Calculated properties

bare Ru(0001), reaction Hf(NMe2)4 → C8H23HfN4* + H* (by C-H scission; Hf(NMe2)4 = tetrakis(dimethylamido)hafnium) at a full inhibitor layer of bis(dimethylamino)dimethylsilane (bound by SiMe2(NMe2)2 → SiC6H17N2* + ½ H2; 1.9 per nm²), less one molecule per cell,, 1.57 nm² cell
functional: r²SCAN+rVV10
remark: an unconfirmed saddle
reacting C-H distance at the transition state: 1.42 Å
reacting H-Ru distance at the transition state: 1.69 Å
reacting C-Ru distance at the transition state: 2.25 Å

bare W(110) surface, reaction Hf(OtBu)4 → C16H35HfO4* + H* (by C-H scission; Hf(OtBu)4 = tetrakis(tert-butoxo)hafnium) at a full inhibitor layer of pyridine (bound by pyridine → C5H4N* + ½ H2; 4.7 per nm²), 1.48 nm² cell
functional: r²SCAN+rVV10
remark: the inhibitors move aside, over an unknown barrier
reacting C-H distance at the transition state: 1.65 Å
reacting H-W distance at the transition state: 1.88 Å
reacting C-W distance at the transition state: 2.39 Å